Simulation summary

DFT-PBEsol run on V₃Co₇ in C2/m, no. 12, Ta_V defect (next to 12 Co), 1 out of 9 finished: cell length a = 12.74 Å, cell length b = 3.507 Å, c-axis lattice parameter = 4.948 Å, mean distance between the dopant and its 12 nearest neighbours = 2.533 Å, ΔV/V (per-atom volumes) = 1.502 %
DFT (r2SCAN) run on Ca2TiRh4As3 in P-4m2, Sb substituting for As (4-fold site), 1 in 9 finished: cell length a = 4.072 Å, c-axis lattice parameter = 10.82 Å, mean distance between the dopant and its 4 nearest neighbours = 2.616 Å, ΔV/V (per-atom volumes) = 1.546 %
DFT-PBEsol run on FeIrMnAl in F-43m finished: cell length a = 5.896 Å, density = 10.69 g/cc, mean distance to the closest neighbouring atom = 2.553 Å, average nearest-neighbor distance around Al (CN = 8) = 2.553 Å
DFT (r2SCAN) run on Zn2Cr3O8 in C2/m, Al substituting for Zn, 1 in 4 finished: cell length a = 9.988 Å, cell length b = 5.811 Å, c-axis lattice parameter = 4.966 Å, mean distance between the dopant and its 4 nearest neighbours = 1.811 Å, ΔV/V (per-atom volumes) = -1.474 %
DFT (r2SCAN) run on RuCo₆Cu₅ in Pm, no. 6 finished: cell length a = 4.397 Å, cell length b = 2.503 Å, c-axis lattice parameter = 12.43 Å
DFT-PBEsol run on full-Heusler MnCo₂Al, Sb_Mn defect, 1 out of 8 finished: cell length a = 5.670 Å, mean distance between the dopant and its 8 nearest neighbours = 2.490 Å, ΔV/V (per-atom volumes) = 2.449 %
DFT (r2SCAN) run on Sc₃NiAu₂ in P4/mmm, no. 123, Pt_Ni defect, 1 out of 4 finished: cell length a = 3.295 Å, c-axis lattice parameter = 10.11 Å, mean distance between the dopant and its 8 nearest neighbours = 2.809 Å, ΔV/V (per-atom volumes) = 1.063 %
DFT (r2SCAN) run on Sr2MgBi2 in Cmc21 finished: cell length a = 4.870 Å, cell length b = 18.20 Å, c-axis lattice parameter = 8.106 Å, density = 5.707 g/cc, mean distance to the closest neighbouring atom = 3.116 Å, average nearest-neighbor distance around Bi (CN = 2) = 2.986 Å
DFT (r2SCAN) run on Mg₃RhPd₂Ga₃ in P6̄2m, no. 189, Sn_Mg defect, 1 out of 9 finished: cell length a = 7.332 Å, c-axis lattice parameter = 3.136 Å, mean distance between the dopant and its 13 nearest neighbours = 2.940 Å, ΔV/V (per-atom volumes) = 0.976 %
DFT (r2SCAN) run on anti-CdI2-type Ta₂C, Ga_Ta defect, Ga doping level: 8.33% finished: cell length a = 3.103 Å, c-axis lattice parameter = 4.953 Å, mean distance between the dopant and its 3 nearest neighbours = 2.439 Å, ΔV/V (per-atom volumes) = -0.293 %
DFT-PBEsol run on Fe₃CoNi₄ in R3m, no. 160 finished: cell length a = 2.454 Å, c-axis lattice parameter = 48.52 Å
DFT (r2SCAN) run on Rh₂PtCuAl₈ in C222, no. 21 (remark: doubtful: the cell's symmetry or starting geometry may have kept it from a lower structure) finished: cell length a = 5.300 Å, cell length b = 8.387 Å, c-axis lattice parameter = 8.363 Å
DFT (r2SCAN) run on In₄Ga₂PAs₅ in C2, no. 5, Pb_In defect (next to 3 As and 1 P), 1 out of 12 finished: cell length a = 5.935 Å, cell length b = 17.96 Å, c-axis lattice parameter = 5.941 Å, mean distance between the dopant and its 4 nearest neighbours = 2.743 Å, ΔV/V (per-atom volumes) = 1.455 %
DFT (r2SCAN) run on Mg8Au3Bi2 in Cmmm finished: cell length a = 9.051 Å, cell length b = 14.60 Å, c-axis lattice parameter = 4.529 Å, density = 6.677 g/cc, mean distance to the closest neighbouring atom = 2.815 Å, closest atom–atom distance = 2.781 Å
r2SCAN+D3(BJ) run on ZrPtS₃Se in P3m1, no. 156 finished: cell length a = 3.641 Å, c-axis lattice parameter = 11.20 Å, density = 5.960 g/cc, mean distance to the closest neighbouring atom = 2.498 Å, average nearest-neighbor distance around Se (CN = 3) = 2.484 Å
DFT (r2SCAN) run on ZrV4W in F-43m finished: cell length a = 7.147 Å
DFT (r2SCAN) run on MgZrPtPd in F4̄3m, no. 216 finished: cell length a = 6.511 Å
DFT (r2SCAN) run on LiNi₂Si in Fm3̄m, no. 225, Ge_Si defect, 1 out of 8 finished: cell length a = 5.502 Å, mean distance between the dopant and its 8 nearest neighbours = 2.426 Å, ΔV/V (per-atom volumes) = 0.919 %
DFT-PBEsol run on D022 VAl3 in I4/mmm, Fe substituting for V, 11.1% Fe finished: cell length a = 3.744 Å, c-axis lattice parameter = 8.192 Å, mean distance between the dopant and its 12 nearest neighbours = 2.722 Å, ΔV/V (per-atom volumes) = -0.473 %
DFT (r2SCAN) run on K₂SnZrSe₄ in P2/m, no. 10, Hf_Zr defect, 1 out of 4 finished: cell length a = 7.377 Å, cell length b = 4.099 Å, c-axis lattice parameter = 7.826 Å, mean distance between the dopant and its 6 nearest neighbours = 2.717 Å, ΔV/V (per-atom volumes) = -0.202 %
DFT (r2SCAN) run on K₂CdSn in Cmcm, no. 63 finished: cell length a = 10.93 Å, cell length b = 8.595 Å, c-axis lattice parameter = 6.443 Å
DFT (r2SCAN) run on Y₃Ni₂Au₂ in P1̄, no. 2 finished: cell length a = 3.821 Å, cell length b = 5.645 Å, c-axis lattice parameter = 7.755 Å, density = 8.793 g/cc, mean distance to the closest neighbouring atom = 2.634 Å, average nearest-neighbor distance around Y (CN = 8) = 3.000 Å
DFT-PBEsol run on Ir3Co5Ni2 in P3m1 finished: cell length a = 2.599 Å, c-axis lattice parameter = 20.23 Å
hybrid DFT (HSE06) run on Na3HF2 in P-3m1 finished: cell length a = 3.312 Å, c-axis lattice parameter = 8.121 Å, density = 2.324 g/cc, mean distance to the closest neighbouring atom = 2.336 Å, average nearest-neighbor distance around F (CN = 6) = 2.331 Å